DFT results

When Rh2Si [Pnma] is calculated with vdW-DF3-opt2, the spin moment of Rh is 0.00 μB.

When tetragonal Heusler Rh2FeSn is calculated with optB88-vdW, the spin moment of Rh is 0.39 μB and the spin moment of Fe is 3.12 μB.

When B2 YRh [Pm-3m] is calculated with HSE06, the spin moment of Rh is 0.00 μB.

We ran r²SCANh on Heusler Rh2MnGe and found that its spin moment of Rh is 0.53 μB and its spin moment of Mn is 4.02 μB.